[r2SCAN-D4//ωB97X-D3(BJ)] gas-phase abstraction Ru(MeCp)2 + NH2 → Ru(cyclo[C(CH2)CHCHCHCH])(MeCp) + NH3 (remark: the same calculation in ωB97M-V missed its lab check on activation energies): activation enthalpy ΔH‡ at 298 K for the doublet pathway from isolated reactants = 3.8 kJ/mol
[HSE06] baddeleyite-type hafnium oxide, Sc–Cu complex (Sc_Hf–Cuᵢ), charge +1, spin 1/2, about C1 symmetry, nucleus: O with 1 Cu at 1.91 Å, 2 Hf at 2.11 to 2.18 Å and 1 Sc at 2.21 Å, 1.91 Å from the atom with the most spin: site-projected net spin of p character (PAW sphere) = 0.074 electrons
[LAK ΔSCF on r2SCAN geometries] amorphous In-Ga-Zn oxide (In:Ga:Zn = 1:3:2), O atom (of a hydroxyl; neighbours Ga at 1.83 Å (which has 4 O), Zn at 1.92 Å (4 O); H at 0.981 Å; 0.98 Å from the defect) at interstitial H (charge +1; as a hydroxyl; nearest metals Ga at 2.4 Å, Zn at 2.6 Å, Ga at 2.7 Å, Ga at 2.9 Å and Zn at 3.0 Å) (remark: a learned potential made the glass; without the cell's charged background, about 0.2 eV higher per unit of positive charge): O 1s core-level binding energy shift relative to the O average in the defect-free film = 1.85 eV
[r2SCAN+rVV10 on rescaled r2SCAN geometries] tungsten (space group Pm-3n), Br interstitial, in equilibrium with HBr and H₂ at 1 bar each, compound phases excluded (remark: not checked against measurements): log10 of the bromine solubility (atoms per host atom) at 100 °C = -136.0, log10 of the bromine solubility (atoms per host atom) at 400 °C = -78.0, log10 of the bromine solubility (atoms per host atom) at 800 °C = -51.0
[PBEsol + Boltzmann transport with a constant mean free path] Li2Sn5 (space group P4/mbm), r2SCAN structure (remark: the same calculation in r2SCAN missed its lab check; a component's sign depends on the scattering that is assumed): weak-field ordinary Hall coefficient at 295 K with the magnetic field along the a axis = 0.035 ×10⁻¹⁰ m³/C, low-field ordinary Hall coefficient RH at 295 K for B ∥ c = 0.479 ×10⁻¹⁰ m³/C, direction-averaged initial slope dρ_H/dB of the ordinary Hall resistivity at 295 K (negative if electron-like) = 0.183 ×10⁻¹⁰ m³/C
[r2SCAN ΔSCF on HSE06+D3(BJ) geometries] HfO₂ (amorphous) on MoS₂ (monolayer), O atom (bonded to 3 Hf at 2.07 to 2.24 Å; 0.0 Å from the defect's centre; 1.5 Å into the amorphous HfO2 from the interface) at an O dangling bond (backed by three Hf) (charge -1; 1.5 Å into the amorphous HfO2 from the interface) in a stack (remark: atoms' shifts narrowly missed their lab check; one small model of the interface): ΔBE (O 1s, same atom, with defect minus without) = -2.44 eV
[B3LYP-D4/C-PCM] the second intermediate in the aqueous cleavage of the Si-Si bond of Si(OH)3-SiF3 (a cluster model of silicon) by HF, 3 further explicit waters, etchant at 1 mol/L, associative path; at this point: with the bond broken and a new group on the center: Si–Si(leaving group) distance = 4.079 angstrom, new Si–F bond length = 1.604 angstrom, angle of the new bond relative to the bond to the leaving group = 156 degrees
[transition-state theory on r2SCAN+rVV10] non-crystalline La₂Si₂O₇, reaction Si-O + HCl → Si-Cl + H-O of one molecule with one Si-O bond, one representative site: d(Si–O) = 1.69 Å, attacked Si neighbors 4 O, leaving O neighbors 2 Si + 1 La, ∠Si–O–X = 90°, 135° from this bond (remark: not checked against measurements; a learned potential made the glass; other bonds change too; may be several orders of magnitude too high; the search is unsure in glasses with a metal; the highest of 3 saddles; includes the molecule's move from another atom, where it may react more easily; leaves out any barrier to the bond's final parting; no tunnelling or back reaction): log10 of the rate constant in s⁻¹ from the pre-reaction complex at 25 °C = 11.0
[r2SCAN+rVV10 on rev-vdW-DF2 geometries] bare (001) facet of the β polymorph of Mo₂N, ordered monolayer of the carboxylic acid C9H18O2 (R-COOH → RCOO* + ½ H2, R = octyl), 3.69 × 10¹⁴ molecules/cm², 2 per cell (remark: this kind of calculation missed its lab check; r2SCAN+rVV10's magnetism here may be an artefact; such changes were mostly too negative): Φ_coated − Φ_uncoated = -0.82 eV
[r2SCAN+rVV10] EtOH adsorbed on GaN(10-10), with one F on each top Ga and one H on each top N, undissociated, 1.01 molecules/nm² (remark: not checked against measurements): E_slab+ads − E_slab − E_ads,free = -0.92 eV
[DD-r2SCAN] 4H-silicon carbide (space group P6₃mc), Al–C complex (Al_Si–Cᵢ), lowest-energy configuration for each charge state (remark: its two charges lie on unlike sites or axes; not checked against measurements): (0/+1) donor level above the valence band = 1.58 eV, pressure derivative of the (+1/0) level position above the valence-band maximum = 0 meV/GPa, pressure coefficient of the energy separation from the (+1/0) level up to the CBM = 3 meV/GPa
[r2SCAN] polar Pca2₁ Hf₀.₅Zr₀.₅O₂ containing Be on 3.12% of cation sites together with compensating O-site vacancies on 1.56% of O sites, (111)-oriented film at 0% epitaxial strain, biaxial, one Zr₁₆Hf₁₅BeO₆₃ special quasirandom structure, uniform switching through the t-phase (remark: not checked against measurements; the tetragonal structure is distorted): ferroelectric switching energy barrier = 43.1 meV per formula unit, energy difference between the reversed and initial states at fixed dopant positions = 18.7 meV per formula unit, spontaneous polarisation along c, taken as half the switched charge = 44.9 μC/cm2
[harmonic transition-state theory on RPBE//rev-vdW-DF2] HCOOH* → COOH* + H* step on the (10-15) facet of Ru precovered with 1.2 DMBD per nm², 1.69 nm² cell, dmbd: 2,3-dimethylbutadiene: log10(k_rev/s⁻¹) at 300 °C, per site at unit coverages = 2.5
[r2SCAN] 3C-SiC (space group F-43m) doped with 3.0×10²¹ cm⁻³ Be occupying 6.25% of the Si sites, periodic dopant array, charge state q = 0, cell fixed to the undoped r2SCAN lattice, local symmetry -43m, no SOC (remark: not checked against measurements; another form is close in energy, and other methods may prefer it): energy shift of the top of the valence band on doping, with the cores of the host atoms lined up = 0.337 eV, spectral weight PKm(k) of the valence band edge state = 84 %, percentage contribution of beryllium to the valence band maximum (VBM) = 4.5 %, VB edge exchange splitting (minority spin minus majority spin) = 0.050 eV, doping-induced conduction band edge shift (aligned at the host cores) = 0.313 eV, fraction of spectral weight preserved at the conduction band edge = 99 %
[optB88-vdW on rev-vdW-DF2 geometries] clean Ta(110), ordered monolayer of the thiol C11H25NS (R-SH → RS* + ½ H2, R = 11-aminoundecyl), 5.21 × 10¹⁴ molecules/cm², 2 per cell (remark: not checked against measurements): per-molecule reaction energy ΔEr (from the uncoated surface and gaseous reactant, ΔEr < 0 favorable) = -3.89 eV
[HSE06] alpha-Al2O3 (space group R-3c), Y on Al's site next to a vacancy of O, net spin 0 μB at charge +2 and 1 μB at charge +1, in a metastable form at charge +1 (remark: such barriers missed their lab check, and real ones can be far lower): classical electron capture barrier at charge +2 from the configuration coordinate diagram = 1.73 eV, Marcus activation energy for electron capture by the defect in charge state +2 = 1.44 eV, hole capture barrier Eb (classical, CCD, initial charge state q = +1) = 1.02 eV, Marcus barrier for hole capture in charge state +1 = 0.91 eV
[r2SCAN + harmonic transition-state theory] a regular C-O bond near the interface of SiO2 on 4H-SiC(1-100), 0.4 Å into the amorphous SiO2 from interface 1, total charge 0, reaction: C-O + H2 → C-H + H-O (remark: one path at one site in one model; may include a change elsewhere in the stack; only H's modes are counted, with one too many at the saddle; no tunnelling; not checked against measurements): KIE (kH/kD) of the forward reaction at 125 °C = 0.9, KIE (kH/kD) of the forward reaction at 400 °C = 1.1, reverse H/D kinetic isotope effect at 125 °C = 2.8, reverse H/D kinetic isotope effect at 400 °C = 1.7
[PBEsol] cubic aluminum antimonide, Mg interstitial, net charge +2 e: Mg–Al distance to the 4 nearest Al neighbors = 2.85 angstrom, k_stretch(Mg–Al) for the 4 nearest Al atoms = 2.2 eV/Å², Mg–Sb distance to the 6 nearest Sb neighbors = 3.08 angstrom, k_stretch(Mg–Sb) for the 6 nearest Sb atoms = 1.0 eV/Å²
[r2SCAN] scandium trialuminide (space group Pm-3m), L12 structure, confined uniaxial strain perpendicular to (100), laterally clamped cell: longitudinal stiffness coefficient in the linear elastic regime = 206 GPa
[r2SCAN] amorphous In-Ga-Zn-O (In:Ga:Zn = 4:1:1), In atom (bonded to 6 O; 3.89 Å from the defect) at an O vacancy (charge +2; the missing O was bonded to 3 In and 1 Ga; nearest metals Ga at 2.3 Å, In at 2.6 Å, In at 2.6 Å, In at 2.6 Å and Zn at 2.7 Å) (remark: such values missed their lab check, which had only other elements; a learned potential made the glass): ¹¹⁵In quadrupolar coupling constant C_Q = -264 MHz, η (EFG) = 0.87
[HSE06] a Si dangling bond (backed by two Si and one Ge) near the interface of HfO2/SiO2 on Si0.5Ge0.5(001) strained to Si, 0.5 Å into the Si0.5Ge0.5 from interface 1, the upper (001) face of Si0.5Ge0.5 against SiO2, total charge +1, reaction: Si-H → bare Si + H in a nearby bond (remark: one path at one site in one model; the products have a lower arrangement; a carrier stays in the bands, so the reacting atoms have another charge; this method missed its lab check): backward barrier = 0.64 eV, reaction energy, ΔE = 1.90 eV
[HSE06] a Ge dangling bond (backed by three Ge) near the interface of Al2O3 on Ge(001), 0.7 Å into the Ge from interface 1, the upper (001) face of Ge against Al2O3, total charge 0, reaction: Ge-H + H′2 → Ge-H′ + HH′ (remark: one path at one site in one model; an end point may not be fully relaxed; the climb out of an intermediate well exceeds this barrier; more than one step, with one saddle converged; HSE06 and r2SCAN have different tops; not checked against measurements): backward barrier = 0.24 eV
[HSE06] diamond-cubic Ge (space group Fd-3m), In on Ge's site next to a vacancy of Ge, net spin 0 μB at charge -1 and 1 μB at charge -2 (remark: it has rearranged away from the named sites; the spin is unsure; depends on the cell's size; such barriers missed their lab check, and real ones can be far lower): classical electron capture barrier at charge -1 from the configuration coordinate diagram = 1.45 eV, Marcus activation energy for electron capture by the defect in charge state -1 = 2.05 eV, Marcus barrier for hole capture in charge state -2 = 2.05 eV
[HSE06 on r2SCAN geometries] a-In-Ga-O (cation ratio In:Ga = 2:1), O atom (of a hydroxyl; neighbours In at 2.11 Å (which has 5 O), Ga at 2.18 Å (5 O), In at 2.29 Å (5 O); H at 0.978 Å; 0.98 Å from the defect) at interstitial H (charge -1; as a hydroxyl; nearest metals Ga at 2.5 Å, In at 2.6 Å, In at 2.7 Å, Ga at 2.8 Å and In at 3.5 Å) (remark: such values missed their lab check; a learned potential made the glass; it may ionize in a larger cell; metals trap two of the electrons, and in HSE06 such forms are almost never as stable as charge +1): oxygen-17 quadrupolar coupling C_Q = -5.96 MHz, η (EFG) = 0.75